First-principles data

rev-vdW-DF2 gives the OSiO adsorbate on Ir(211) a net Bader charge on the adsorbate of -0.03 e, a work function change on adsorption (one adsorbate per 1.09 nm²) of 0.26 eV and a highest harmonic wavenumber of the adsorbate of 963 cm-1.
ωB97M-V//ωB97X-D3(BJ) gives In(SH)3⁺ → SH⁺ + In(SH)2 (gas phase) (remark: not checked against measurements) a dissociation energy at 0 K of 4.24 eV.
transition-state theory on CCSD(T)//PBE0-D3(BJ) gives the gas-phase reaction La(OtBu)3 → La(OH)(OtBu)2 + Me2C=CH2 (remark: not checked against measurements) a log10 of the high-pressure rate constant in s⁻¹ (200 °C) of -17.0, a log10 of the high-pressure rate constant in s⁻¹ (300 °C) of -11.6 and a log10 of the high-pressure rate constant in s⁻¹ (400 °C) of -7.9.
r2SCAN+rVV10 predicts that a Cl atom (bonded to Al, and to Ru of the surface) of intact adsorbed AlMe2Cl on bare (110) face of RuAl (coverage 1.00 per nm²) (remark: at best metastable, as a reacted form is lower) has a bond length Cl-Al of 2.24 Å, a bond length Cl-Ru (to the surface) of 2.56 Å and a height above the adsorbate-free surface's top heavy atom of 2.6 Å.